Computed values

| formula | symmetry | case | functional | remark | net magnetic moment [μB/atom] |
|---|---|---|---|---|---|
| TiCoCu | I4mm | at 5 GPa | r²SCAN | - | 0.2 |
| FeBiO4 | I41/a | at 6 GPa | HSE | doubtful: the result may owe much to the strain of another method's geometry | 0.5 |